Calculated properties

| Crystal | Symmetry | System | Functional | Electron work function [eV] |
|---|---|---|---|---|
| Sc2ZrIn | I4/mmm | (100) surface, 13.1 Å film | r²SCAN | 3.48 |